Computed values

| Compound | Symmetry | Case | Method | Remark | Relative area of the {001} form in the equilibrium morphology [%] |
|---|---|---|---|---|---|
| Y4SbTe4 | I4/m, tetragonal | face: (0 0 1) | DFT (r2SCAN) | - | 33 |
| TlSr4O5 | I4/m | - | DFT (r2SCAN) | - | 37 |
| Y4Mg3S9 | I4_1/amd, tetragonal | face: (0 0 1) | DFT (r2SCAN) | - | 9 |
| Na4Rh2As4F | P4/mnc, tetragonal | face: (0 0 1) | r²SCAN+rVV10 | with most of the surface rearranged | 0.0 |
| Li2SrC3 | I4/mmm | face: (0 0 1) | DFT (r2SCAN) | - | 4 |
| Pd5ZnI | P4/mmm, tetragonal | face: (0 0 1) | DFT (r2SCAN) | - | 45 |
| Ca5Ge3H | I4/mcm | - | DFT (r2SCAN) | - | 0.0 |
| GaGe3 | I-42d, tetragonal | face: (0 0 1) | r²SCAN+rVV10 | with most of the surface rearranged | 4 |
| Ca5Ir2ICl | R3m, rhombohedral | - | DFT (r2SCAN) | - | 41 |
| Ti4TaC4 | I4/m, tetragonal | face: (0 0 1) | DFT (r2SCAN) | - | 34 |
| kesterite Ag2ZnSiSe4 | - | face: (0 0 1) | r²SCAN+rVV10 | - | 1 |
| chalcopyrite InGaP2 | I-42d, tetragonal | face: (0 0 1) | r²SCAN+rVV10 | - | 0.0 |